Computed values

At the LDA level, the (11-20) surface plane of hcp titanium (film 5.8 angstroms in thickness) (remark: doubtful) shows a density of states within about 0.2 eV of the Fermi level of 1.259 states/eV per atom.
At the LDA level, the (0001) surface plane of Cu2ZrP2 in P-3m1, No. 164 (film 6.1 angstroms in thickness) shows a density of states within about 0.2 eV of the Fermi level of 0.196 states/eV per atom.
According to r2SCAN+D3(BJ), Bi2Te3-type diindium tritelluride has a density of states within about 0.2 eV of the Fermi level of 0.222 states/eV per atom.
At the r2SCAN level, the (111) surface plane of L12 YIn3 (film 8.1 angstroms in thickness) (remark: doubtful) shows a density of states within about 0.2 eV of the Fermi level of 0.592 states/eV per atom.
At the LDA level, titanium(IV) sulfide in P-3m1, No. 164 shows a density of states within about 0.2 eV of the Fermi level of 0.207 states/eV per atom and a mean Fermi velocity of 3.563 10⁵ m/s.
At the r2SCAN+rVV10 level, the (110) surface plane of IrNiGeSi in Pmm2, No. 25 (film 9.1 angstroms in thickness) shows a density of states within about 0.2 eV of the Fermi level of 0.339 states/eV per atom.
At the PBE level, TiMoN2 in P-3m1 shows a density of states within about 0.2 eV of the Fermi level of 0.275 states/eV per atom and a mean Fermi velocity of 3.686 10⁵ m/s.
According to WC, the (001) surface plane of AuAl in Pnma, No. 62 (film 12.5 angstroms in thickness) has a density of states within about 0.2 eV of the Fermi level of 0.328 states/eV per atom.
According to SCC-DFTB (tight binding), the (0001) surface plane of 2H-elemental silver (film 21.1 angstroms in thickness) has a density of states within about 0.2 eV of the Fermi level of 0.344 states/eV per atom.
According to LDA, a film, in (100) orientation, of nickel monosilicide (t ≈ 10 Å, outermost Si atoms replaced with Ge) has a density of states within about 0.2 eV of the Fermi level of 0.417 states/eV per atom.
Experimentally, VPt3 (phase not stated) has an ordered moment of 1 μB (for V, 1.7 K, atomically ordered). According to LDA (VWN), L12 VPt3 has a density of states within about 0.2 eV of the Fermi level of 1.141 states/eV per atom, a spin polarisation near the Fermi level of 75.47 % and a largest spin moment on one atom of 1.319 μB.
At the r2SCAN level, the (100) surface of Ni4As3Bi in Imm2 (9.2 Å film) shows a density of states within about 0.2 eV of the Fermi level of 0.428 states/eV per atom.
At the r2SCAN level, the (10-10) surface of Zr3C2N in P-31m (4.9 Å film) shows a density of states within about 0.2 eV of the Fermi level of 0.504 states/eV per atom.
According to PBE, a film, in (0001) orientation, of CoCu2 (≈13-Å-thick layer, film plane {111} in the underlying cubic frame) has a density of states within about 0.2 eV of the Fermi level of 0.889 states/eV per atom, a spin polarisation near the Fermi level of -62.05 % and a largest spin moment on one atom of 1.699 μB.
According to PBEsol, the (11-20) surface plane of Cr3TaCN3 in P3m1, No. 156 (film 6.9 angstroms in thickness) (remark: doubtful) has a density of states within about 0.2 eV of the Fermi level of 0.707 states/eV per atom.
At the PBE level, the (11-20) surface plane of WAlN2 in P3m1, No. 156 (film 4.5 angstroms in thickness) shows a density of states within about 0.2 eV of the Fermi level of 0.236 states/eV per atom.
At the LDA level, the (001) surface of C49 TiSi2 in Cmcm (7.1 Å film) shows a density of states within about 0.2 eV of the Fermi level of 0.450 states/eV per atom.
At the PBEsol level, the (001) surface plane of Ti2NbN3 in I4/mmm, No. 139 (film 12.8 angstroms in thickness) shows a density of states within about 0.2 eV of the Fermi level of 0.505 states/eV per atom.
At the PBE level, a film, in (001) orientation, of indium metal (t ≈ 12 Å, outermost In atoms replaced with Mg) (remark: doubtful) shows a density of states within about 0.2 eV of the Fermi level of 0.420 states/eV per atom.
At the PBEsol level, the (001) surface plane of AuGa in Pnma, No. 62 (film 6.3 angstroms in thickness) (remark: doubtful) shows a density of states within about 0.2 eV of the Fermi level of 0.393 states/eV per atom.
According to PBE, the (10-10) surface plane of CuNiTe2 in P-3m1, No. 164 (film 14.3 angstroms in thickness) has a density of states within about 0.2 eV of the Fermi level of 0.635 states/eV per atom.
At the PBE level, the (110) surface plane of fluorite-type lutetium dihydride in Fm-3m, No. 225 (film 3.5 angstroms in thickness) shows a density of states within about 0.2 eV of the Fermi level of 0.286 states/eV per atom.
At the r2SCAN level, the (010) surface plane of TiMo in Cmmm, No. 65 (film 9.2 angstroms in thickness) shows a density of states within about 0.2 eV of the Fermi level of 0.973 states/eV per atom.
At the PBEsol level, the (111) surface plane of α-tantalum metal (film 7.6 angstroms in thickness) shows a density of states within about 0.2 eV of the Fermi level of 1.189 states/eV per atom.
According to LDA, PtNiSi2 in P4mm, No. 99 has a density of states within about 0.2 eV of the Fermi level of 0.248 states/eV per atom and a mean Fermi velocity of 5.793 10⁵ m/s.
At the PBEsol level, the (111) surface plane of antifluorite dirhodium phosphide (film 19.0 angstroms in thickness) shows a density of states within about 0.2 eV of the Fermi level of 0.341 states/eV per atom.
According to PBE, the (11-20) surface of InAuNiSn in P3m1 (6.2 Å film) (remark: doubtful: the k-mesh, or the interpolation on it, may be too coarse) has a density of states within about 0.2 eV of the Fermi level of 0.525 states/eV per atom.
According to PBEsol, the (110) surface plane of CaHfIrZn in F-43m, No. 216 (film 9.4 angstroms in thickness) has a density of states within about 0.2 eV of the Fermi level of 0.934 states/eV per atom.
At the PBEsol level, the (100) surface plane of orthorhombic Ag3Sn (film 7.2 angstroms in thickness) (remark: doubtful) shows a density of states within about 0.2 eV of the Fermi level of 0.304 states/eV per atom.
According to LDA, the (111) surface of Nb in Im-3m (4.7 Å film) has a density of states within about 0.2 eV of the Fermi level of 0.884 states/eV per atom.
According to PBEsol, the (110) surface plane of TiTaGe2Si2 in F222, No. 22 (film 8.5 angstroms in thickness) has a density of states within about 0.2 eV of the Fermi level of 0.611 states/eV per atom.
At the PBEsol level, LaNi2Si in R-3m, No. 166 shows a density of states within about 0.2 eV of the Fermi level of 0.715 states/eV per atom and a mean Fermi velocity of 4.206 10⁵ m/s.